compound & case & functional & remark & result \\
\hline
Si DB backed by three Si atoms near the Si(001)/SiO$_2$ interface & 0.7 Å into the Si from interface 2, total charge 0, reaction: Si• + H2 → Si-H + H & HSE06 & one path at one site in one model; the released atom ends up bonded, not free; an end point may not be fully relaxed; the path dips below its end; this method missed its lab check & energy of the final state relative to the neutral dangling bond alone and H2 in the gas 0.16 eV \\
C dangling bond back-bonded to three Si atoms near the interface of SiO$_2$ on the polar (0001) and (000-1) faces of 4H-SiC & 0.8 Å into the 4H-SiC from interface 2, the C face, (000-1), of 4H-SiC against SiO2, total charge 0, reaction: C• + H2 → C-H + H & HISS & one path at one site in one model; the products have a lower arrangement; the same calculation in HSE06 missed its lab check & energy of the final state relative to the neutral dangling bond alone and H2 in the gas 0.50 eV \\
a Si dangling bond (backed by two Si and one O) near the interface of HfSiO4 on Si(001) & 0.7 Å into the Si from interface 1, the upper (001) face of Si against HfSiO4, total charge 0, reaction: Si• + H2 → Si-H + H & r2SCAN+rVV10 & one path at one site in one model; the released atom ends up bonded, not free; the products have a lower arrangement; the same calculation in HSE06 missed its lab check & energy of the final state relative to the neutral dangling bond alone and H2 in the gas -0.06 eV \\
an N dangling bond (backed by two Ga and one Al) near the interface of Si3N4 on the polar faces of Al0.25Ga0.75N & 1.0 Å into the Al0.25Ga0.75N from interface 2, the N face, (000-1), of Al0.25Ga0.75N against Si3N4, total charge 0, reaction: N• + H2 → N-H + H & r2SCAN & one path at one site in one model; the bonds that change differ from those named; the released atom ends up bonded, not free; an end point may not be fully relaxed; the path dips below its end; not checked against measurements & energy of the final state relative to the neutral dangling bond alone and H2 in the gas 0.23 eV \\
2Si+1Ga-backed N dangling-bond trap near Si$_3$N$_4$ on polar-face GaN & 1.5 Å into the amorphous Si3N4 from interface 1, the Ga face, (0001), of GaN against Si3N4, total charge 0, reaction: N• + H2 → N-H + H & LC-ωPBE & one path at one site in one model; the bonds that change differ from those named; the released atom ends up bonded, not free; not checked against measurements & energy of the final state relative to the neutral dangling bond alone and H2 in the gas -0.91 eV; reaction energy from separated reactants to separated products -0.61 eV \\
Si dangling bond (Si_2Ge≡Si•) near the interface between nitrided SiO$_2$ and Si$_{0.75}$Ge$_{0.25}$(110) strained to the Si lattice & 0.6 Å into the Si0.75Ge0.25 from interface 1, total charge 0, reaction: Si• + H2 → Si-H + H & HSE06 & one path at one site in one model; the released atom ends up bonded, not free; an end point may not be fully relaxed; the path dips below its end; this method missed its lab check & energy of the final state relative to the neutral dangling bond alone and H2 in the gas 0.61 eV \\